With GGA-PBEsol, we obtain for neutral O_i in NbPtB (space group Cmcm) (30-atom supercell) a density of states within about 0.4 eV of the Fermi level of 0.375 states/eV per atom.

With r2SCAN meta-GGA, we obtain for Au_Pd in PdCu4 (space group C2/m) (1/6 substitution) a density of states within about 0.4 eV of the Fermi level of 0.301 states/eV per atom.